Simulation summary

Task: estimate the RPBE//r2SCAN+rVV10 result for the reaction O-H* + O-Co(C5H5)* → (O)2Co* + CpH (later ligand exchange; following O-H* + CoCp2 → O-Co(C5H5)* + CpH; the grafted Co is bonded to one O and one OH of the surface) on amorphous SiO2 with 4.1 OH per nm² (1.45 nm² cell) (remark: not checked against measurements; one patch of a glass that a learned potential made).
Answer: ΔE_rxn (separated products) 1.07 eV, ΔE_r to the adsorbed product state, prior to desorption 0.76 eV and E_des of the gaseous product 0.30 eV

Task: estimate the r2SCAN+rVV10//rev-vdW-DF2 result for CH3CH(CH2)CH3 ligand loss from adsorbed Al(CH3CH(CH2)CH3)(acac) giving surface-bound Al(acac) and CH3CH(CH2)CH3 species on IrAl(110) (Al/Ir-terminated) (acac: acetylacetonate) (remark: this method puts whole depositions too far uphill).
Answer: reaction energy with each species adsorbed separately 0.20 eV

Task: estimate the optB88-vdW//rev-vdW-DF2 result for the surface reaction SiOC(CF3)(CHC(CF3)(O))(ads) → hfac(ads) + Si(ads) on Ru(0001) (hfac: hexafluoroacetylacetonate) (remark: not checked against measurements).
Answer: reaction energy with each species adsorbed separately 0.00 eV

Task: estimate the rev-vdW-DF2 result for the reaction CH3CCHCCH3* → CH3CCH* + CH3C* on Al/Ni-terminated NiAl(110) (remark: not checked against measurements).
Answer: reaction energy with each species adsorbed separately -0.23 eV

Q: What does rev-vdW-DF2//r2SCAN+rVV10 give for the reaction N-H* + Hf(NO3)4 → N-Hf(NO3)3* + HNO3 on amorphous Si3N4 film surface with NH2 and NH site densities of 4.3 and 4.3 nm⁻², respectively (1.16 nm² cell) (remark: not checked against measurements; its edge-sharing tetrahedra may be unusually reactive; one patch of a glass that a learned potential made; the slab has a lower form)?
A: The reaction energy to the adsorbed products, relative to the separated reactants is -0.64 eV, the reaction energy from the separated reactants to the separated products is -0.24 eV and the product desorption energy is 0.40 eV.

Task: estimate the r2SCAN+rVV10//rev-vdW-DF2 result for the reaction SiI* → I* + Si* on Si-terminated hexagonal MoSi2(10-11) (remark: not checked against measurements; the surface itself rearranges).
Answer: reaction energy with each species adsorbed separately -0.46 eV

Q: What does rev-vdW-DF2//r2SCAN+rVV10 give for the reaction EtI → I* + C2H5* (EtI = iodoethane) on clean Mo(110) (1.12 nm² cell) (remark: not checked against measurements)?
A: The reaction energy to the adsorbed products, relative to the separated reactants is -3.37 eV.

Q: What does r2SCAN+rVV10//rev-vdW-DF2 give for the reaction NiCl2* + SiCl3* → NiCl* + SiCl4* on Ni/Si-terminated NiSi(111) (remark: this method puts whole depositions too far uphill)?
A: The reaction energy with each species adsorbed separately is 0.89 eV.